{"compound": "TaAsO4", "space_group": "Pna2_1, orthorhombic", "system": "substitutional Zn impurity at the As site", "method": "the study of a defect (r2SCAN, against HSE06's band edges)", "formation energy of the defect with the Fermi level at mid-gap, under growth conditions that favour it [eV]": 0.70}
{"compound": "NaHf2N3", "space_group": "P6_3/mmc, hexagonal", "system": "(0001) surface plane", "method": "DFT-r2SCAN", "IP [eV]": 1.3}
{"compound": "Ti2Ir2SnTe", "space_group": "I-42d, tetragonal", "method": "DD-r2SCANH with spin-orbit coupling", "DD-r²SCANH direct–fundamental gap difference E_g,dir − E_g [eV]": 0.00}
{"compound": "CsSiAsTe", "space_group": "P-43m, cubic", "method": "DFT-r2SCAN", "E_f [eV/atom]": -0.5}